WP2 [Cmc21] / r²SCAN+D3(BJ)-ATM+SOC / density of states within about 0.4 eV of the Fermi level 0.173 states/eV per atom
Pd3Pt2NiGe3 [Pm] / optB88-vdW / density of states within about 0.4 eV of the Fermi level 0.272 states/eV per atom
BaSr3Zn2 [C2/m] / r²SCAN+SOC / density of states within about 0.4 eV of the Fermi level 1.131 states/eV per atom
monoclinic Ag3Ni2PtO6 [C2/m], neutral O vacancy (V_{O}) (site 1 of 2), 36-atom simulation cell / r2SCAN / density of states within about 0.4 eV of the Fermi level 0.270 states/eV per atom / spin polarisation near the Fermi level 77.10 % / net spin moment of the cell 9 μB / largest spin moment on one atom 1.530 μB
La8Ir3Te4Se [R-3m], neutral La-on-Ir antisite, 32-atom cell / r²SCAN+rVV10+SOC / density of states within about 0.4 eV of the Fermi level 0.695 states/eV per atom
triclinic Rh3Ir2 [P-1], neutral Ir vacancy (V_{Ir}) (next to 5 Ir and 7 Rh), 30-atom simulation cell / LDA / density of states within about 0.4 eV of the Fermi level 1.205 states/eV per atom
hexagonal ZrSc3 [P-6m2] / LDA / density of states within about 0.4 eV of the Fermi level 1.653 states/eV per atom
hexagonal CrTiC2 [P63/mmc], neutral Cr vacancy (V_{Cr}), 32-atom simulation cell / LDA / density of states within about 0.4 eV of the Fermi level 0.452 states/eV per atom
orthorhombic ZnPt3La4 [Pmm2], neutral La vacancy (V_{La}) (next to 3 Pt and 4 Zn), 32-atom simulation cell / r²SCAN+SOC / density of states within about 0.4 eV of the Fermi level 0.756 states/eV per atom
orthorhombic TiBr2I [Cmcm], Ni at the Ti position (Ni_{Ti}), substituted fraction x = 1/8 / r²SCAN+rVV10 (remark: doubtful: the cells may be in different spin or electronic states, so their differences needn't come from the stated change) / density of states within about 0.4 eV of the Fermi level 0.284 states/eV per atom / spin polarisation near the Fermi level 15.68 % / net spin moment of the cell 2.058 μB / largest spin moment on one atom 1.464 μB
tetragonal AgAuHf [P4/nmm], neutral Ag-on-Au antisite defect (Ag_{Au}), 24-atom simulation cell / r2SCAN / density of states within about 0.4 eV of the Fermi level 0.381 states/eV per atom
triclinic Mo4Ta2C5 [P1] / r²SCAN+rVV10 / density of states within about 0.4 eV of the Fermi level 0.425 states/eV per atom / energy of mixing from Mo6C5 and Ta6C5 in the C2/m structure -13.92 meV/atom
tetragonal NbZr5CN5 [P4/mmm] / HSE06 / density of states within about 0.4 eV of the Fermi level 0.232 states/eV per atom
TaNb2MoS8 [Pmm2], neutral Nb interstitial, 24-atom cell / HSE06+D3(BJ) / density of states within about 0.4 eV of the Fermi level 0.163 states/eV per atom
monoclinic Hf3ScTe8 [C2/m] / r²SCAN+rVV10 / density of states within about 0.4 eV of the Fermi level 0.250 states/eV per atom
monoclinic ordered ZrS1.5Te0.5 [C2/m], neutral Te vacancy (V_{Te}), 36-atom simulation cell / rVV10 / density of states within about 0.4 eV of the Fermi level 0.393 states/eV per atom